Computed values

At the r2SCAN+rVV10 level, a Hf atom (in C9H24HfN3; bonded to 3 N, and to Ge of the surface) of the adsorbed product of the step Ge-H* + Hf(NEtMe)4 → Ge-Hf(NEtMe)3* + HNEtMe on Ge(100)-(2×1), with one H on each dimer atom (coverage 0.78 per nm²) (remark: the product may have lower forms) shows a shortest bond length Hf-N of 2.00 Å, a longest bond length Hf-N of 2.01 Å, a bond length Hf-Ge (to the surface) of 2.79 Å and a height above the adsorbate-free surface's top heavy atom of 2.8 Å.
At the r2SCAN+rVV10 level, a Hf atom (in C8H25HfN4; bonded to 4 N, and to 2 O of the surface) of reacted Hf(NMe2)4 (turned into C8H25HfN4 (with H from the slab, on O and Ti)) on OH-terminated anatase TiO$_{2}$(001) (4.7 terminal OH nm⁻²) (areal coverage of 0.78 per square nanometer) (remark: the real surface's full reconstruction is left out; other products may be lower) shows a shortest bond length Hf-N of 2.02 Å, a longest bond length Hf-N of 2.50 Å, a shortest bond length Hf-O (to the surface) of 2.19 Å, a longest bond length Hf-O (to the surface) of 2.23 Å and a height above the adsorbate-free surface's top heavy atom of 1.2 Å.
At the r2SCAN+rVV10 level, a Hf atom (bonded to 4 N, and to O of the surface) of intact adsorbed Hf(NMe2)4 on amorphous HfO$_{2}$ with 6.7 OH groups/nm² (areal coverage of 0.84 per square nanometer) (remark: one small patch, and a learned potential made the glass; at best metastable, as a reacted form is lower; a bond of the surface opens) shows a shortest bond length Hf-N of 2.05 Å, a longest bond length Hf-N of 2.26 Å, a bond length Hf-O (to the surface) of 2.14 Å and a height above the adsorbate-free surface's top heavy atom of 1.8 Å.
According to r2SCAN+rVV10, a Hf atom (bonded to 3 N and 5 C) of intact adsorbed HfCp(NMe2)3 on adsorbate-free Ir (111) facet (areal coverage of 0.98 per square nanometer) has a shortest bond length Hf-N of 2.16 Å, a longest bond length Hf-N of 2.17 Å, a shortest bond length Hf-C of 2.63 Å, a longest bond length Hf-C of 2.67 Å and a height above the adsorbate-free surface's top heavy atom of 2.8 Å.
At the r2SCAN+rVV10 level, a Hf atom (in C6H18HfN3; bonded to 3 N, and to 2 O of the surface) of reacted Hf(NMe2)4 (split into C6H18HfN3 (on Mo and O) and C2H6N (on Mo)) on Mo(110), with half a layer of O in threefold hollows (2×1) (coverage 0.89 per nm²) (remark: other products may be lower) shows a shortest bond length Hf-N of 2.04 Å, a longest bond length Hf-N of 2.17 Å, a shortest bond length Hf-O (to the surface) of 2.06 Å, a longest bond length Hf-O (to the surface) of 2.19 Å and a height above the adsorbate-free surface's top heavy atom of 1.8 Å.
At the r2SCAN+rVV10 level, a Hf atom (bonded to 4 N) of intact adsorbed Hf(NMe2)4 on adsorbate-free W (110) facet (areal coverage of 0.88 per square nanometer) (remark: at best metastable, as a reacted form is lower) shows a shortest bond length Hf-N of 2.07 Å, a longest bond length Hf-N of 2.17 Å and a height above the adsorbate-free surface's top heavy atom of 2.7 Å.
At the r2SCAN+rVV10 level, a Hf atom (in C8H22HfN3; bonded to 3 N, and to 2 O of the surface) of the adsorbed product of the step O-Hf(NEt2)3* + NH3 → O-Hf(NH2)(NEt2)2* + HNEt2 (earlier: Hf(NEt2)4 binds at O-H and loses NEt2 as HNEt2) on hydroxylated α-cristobalite SiO$_{2}$(101) (single silanols, 4.9 OH/nm²) (areal coverage of 0.61 per square nanometer) (remark: the product may have lower forms) shows a shortest bond length Hf-N of 2.01 Å, a longest bond length Hf-N of 2.10 Å, a shortest bond length Hf-O (to the surface) of 1.98 Å, a longest bond length Hf-O (to the surface) of 2.51 Å and a height above the adsorbate-free surface's top heavy atom of 1.4 Å.